Compound; Symmetry; Functional; Remark; InAlBP₃–GaAlBP₃ mixing energy (Cm endmembers as reference) [meV/atom]
ordered In₀.₅Ga₀.₅AlBP₃; P1, triclinic; WC; doubtful: it includes the strain energy of another functional's geometry; 5.430